DFT results

InGaNSb (No. 25) was studied in DFT (PBE) (remark: doubtful), where its density of states within about 0.2 eV of the Fermi level equals 0.300 states/eV per atom. Within DFT (PBE), Cd2SSe (P4/mmm) (remark: doubtful) is found to have a density of states within about 0.2 eV of the Fermi level of 0.089 states/eV per atom. ZrNi4Zn (No. 216) (+1.6% biaxial strain in the (110) plane) was studied in DFT (PBE), where its density of states within about 0.2 eV of the Fermi level equals 0.631 states/eV per atom. Within DFT (PBE), CsCl-type CoSi (on the lattice of CoAl) is found to have a density of states within about 0.2 eV of the Fermi level of 0.789 states/eV per atom, a mean Fermi velocity of 2.607 10⁵ m/s, a spin polarisation near the Fermi level of -56.37 % and a largest spin moment on one atom of 0.695 μB.